Computed values

formula; symmetry; case; theory; result; experiment
CaCu5-type SrPt5; -; -; DFT-r2SCAN; "calculated density 15.75 g/cm^3; cohesive energy of the solid 5.63 eV per atom; electronic DOS g(EF) 0.50 per eV per atom"; density 16.14 g/cm³ (Cu5Ca type)
Rb3LuCl6; P21/c, no. 14; -; r2SCAN+rVV10; formation enthalpy -2.48 eV per atom; -
Na3Gd3Mg2S8; C2/m; -; DFT-PBE; "calculated density 4.03 g/cm^3; signed distance to the hull of all other phases (positive above) 51 meV per atom; cohesive energy of the solid 4.31 eV per atom"; -
Na2S2O6; P321; -; DFT-HSE06; calculated direct band gap 7.06 eV; -
AlBC; P21/m, no. 11; -; DFT-PBE; mean atomic volume 9.2 Å³/atom; -
LiSr2Nb3O10; I-4m2, no. 119; -; DFT-r2SCAN; net magnetic moment μ 0.00 Bohr magnetons per atom; -
NdRh6TlB2; Fm-3m; -; DFT-PBEsol; mean atomic volume 14.4 Å³/atom; -
Na2UTiO6; P21/c, no. 14; -; DFT-r2SCAN; "calculated density 5.83 g/cm^3; signed distance to the hull of all other phases (positive above) 25 meV per atom; cohesive energy of the solid 5.89 eV per atom"; -
AlSbTe; Pm, no. 6; -; r2SCANh; calculated energy gap 1.87 eV; -
CoSi(BO3)2; R-3; double counting: following, kelvin: 600; PBEsol+DMFT at 600 K, paramagnetic; "maximum persistent local moment μ_loc (one Cartesian component, paramagnetic DMFT) 2.9 μ_B; max. local √⟨m_z²⟩ (DMFT) 2.91 μ_B"; -
MgAlSe2Br; P3m1, no. 156; -; DD-r2SCANH with spin-orbit coupling; Eg^dir − Eg (DD-r2SCANH) 0.00 eV; -
lambda-manganese(IV) oxide; -; start: HSE06; G0W0@HSE06; "G₀W₀(HSE06) fundamental gap 3.31 eV; minimum spin-conserving direct band gap (HSE06+G0W0) 3.62 eV; splitting between majority- and minority-spin conduction band edges in HSE06-based G0W0 0.61 eV; exchange splitting of the valence band maximum from G0W0 on top of HSE06 0.29 eV"; MnO2 (β): band gap 0.26 eV (thermal gap from intrinsic conduction, intrinsic conductivity vs temperature)
Ag2ZnGeSe4; I-4; -; r2SCAN+rVV10; "calculated density 5.69 g/cm^3; signed distance to the hull of all other phases (positive above) 6 meV per atom; cohesive energy of the solid 3.24 eV per atom"; -
indium telluride chloride; P21/c, no. 14; -; DFT-r2SCAN; r2SCAN electronic dielectric constant 5.93; -
Rb2TaAgPo4; C2; -; DFT-HSE06; calculated direct band gap 1.68 eV; -
thallium indium sulfide; Cm, no. 8; -; r2SCANh; net magnetic moment μ 0.00 Bohr magnetons per atom; -
CaEu3Ni4; Pmm2, no. 25; -; DFT-r2SCAN; net magnetic moment μ 2.60 Bohr magnetons per atom; -
Pb2BeF6; C2, no. 5; -; DFT-PBE; "calculated density 6.28 g/cm^3; signed distance to the hull of all other phases (positive above) 21 meV per atom; cohesive energy of the solid 4.48 eV per atom"; -
Tl3Sb2Br9; P321, no. 150; -; DFT-PBE; mean atomic volume 39.6 Å³/atom; -
Y3Ge5; Fdd2, no. 43; -; DFT-r2SCAN; calculated energy gap 0.00 eV; -
LiTa2WB6; Amm2; -; DFT-PBE; "calculated density 10.66 g/cm^3; cohesive energy of the solid 6.90 eV per atom; electronic DOS g(EF) 0.21 per eV per atom"; -
LiCuVF7; P-1; ion: Li, by: vacancy, directions: 1; a learned potential (on structures that it relaxed and DFT didn't); Em for Li vacancy migration (ML potential) 0.35 eV; -
NiCrO3; P21/c; -; r2SCAN+rVV10; "maximum local moment m_max 2.15 μ_B; net magnetization 0.00 T; absolute spin polarisation at the Fermi level 0.0 %; energy gain of the FM state over the most stable alternative spin configuration -5 meV per magnetic atom"; -
MnRuRhAs; P4/nmm, no. 129; -; DFT-r2SCAN; calculated energy gap 0.00 eV; -